{"compound": "RhBiSb (rhodium bismuth antimonide)", "space_group": "No. 14", "system": "(001) slab", "method": "r2SCAN", "surface energy σ [J m-2]": 0.86}
{"compound": "MoSi2O7", "space_group": "No. 9", "method": "r2SCAN", "net magnetic moment μ [μ_B/atom]": 0.00}
{"compound": "Sr6Ge2V3O16", "space_group": "I4/mmm", "method": "r2SCAN", "cell volume per atom [Å3/atom]": 11.7}
{"compound": "intermetallic LiMg2Pd2", "space_group": "No. 139", "method": "r2SCAN", "calculated energy band gap [eV]": 0.00}
{"compound": "Ti4N3", "space_group": "Cmmm", "method": "r2SCAN", "density [g/cm3]": 5.17, "ΔE vs. competing phases [meV/atom]": 14, "crystal binding energy relative to isolated atoms [eV atom⁻¹]": 6.48, "density of states at the Fermi level [per eV per atom]": 0.52}
{"compound": "TiSi2N4", "space_group": "No. 164", "method": "HSE06", "cell volume per atom [Å3/atom]": 10.9}
{"compound": "CdNiHf2O7", "space_group": "Cmcm", "method": "r2SCAN", "net magnetic moment μ [μ_B/atom]": 0.00}
{"compound": "La3IrO6", "space_group": "R-3", "system": "(21-31) surface", "method": "r2SCAN", "remark": "may be polar", "surface energy σ [J m-2]": 0.97}